clean RuAl(110), surface Ru atom (bonded to H, 6 Al and 4 Ru; level with the adsorbate-free surface's top heavy atom; one of 2 alike) beside intact adsorbed Al(NMe2)3, adsorbate coverage of 1.00 per nm²
functional: r2SCAN ΔSCF on r2SCAN+rVV10 geometries
remark: its lab check passed, but had no case like this
ruthenium 3d5/2 core-electron binding energy shift (ΔCEBE) from the same level in the substrate: -0.07 eV
Ru 3d5/2 BE shift from the substrate line (initial-state part only): 0.03 eV
final-state contribution to the Ru 3d5/2 core-level shift relative to the substrate peak: -0.10 eV